Q: What does HSE06 give for a tantalum dopant on an aluminum site in AlN (charge 0, spin 1, about C3v symmetry, nucleus: N with 4 Al at 1.92 to 1.97 Å and 1 Ta at 2.65 Å, 2.65 Å from the atom with the most spin)?
A: The principal component of A(¹⁴N) with the smallest absolute value is -0.27 MHz, the ¹⁴N A-tensor eigenvalue of intermediate magnitude is -0.27 MHz, the ¹⁴N HFC tensor principal value of greatest magnitude is -1.60 MHz and the core contribution to A_iso(¹⁴N) is -0.15 MHz.